We ran r2SCAN on SrLa2PbO6 (R-3) and found that its D_calc is 6.667 g/cm3, its mean nearest-neighbour (NN) spacing is 2.250 Å, its cell parameter a is 6.210 Å, its lattice parameter c is 14.96 Å and its avg. NN distance at the Pb site (6 neighbors) is 2.186 Å.

When La6Al3Zn2Cd (Cmmm) is calculated with r2SCAN, the D_calc is 5.762 g/cm3, the mean nearest-neighbour (NN) spacing is 3.278 Å, the cell parameter a is 5.323 Å, the length of lattice vector b is 15.98 Å, the lattice parameter c is 7.845 Å and the average distance between Cd and its 14 nearest neighbours is 3.539 Å.

When NaCdCl3 (Pm-3m, no. 221) is calculated with r2SCAN, the D_calc is 2.897 g/cm3, the mean nearest-neighbour (NN) spacing is 2.802 Å, the cell parameter a is 5.175 Å and the avg. NN distance at the Na site (12 neighbors) is 3.659 Å.

We ran r2SCAN on Mg4Cu3AgSb4 (P-43m, no. 215) and found that its D_calc is 5.949 g/cm3, its mean nearest-neighbour (NN) spacing is 2.699 Å, its cell parameter a is 6.269 Å, its average distance between Ag and its 8 nearest neighbours is 2.774 Å and its average distance between Cu and its 8 nearest neighbours is 2.696 Å.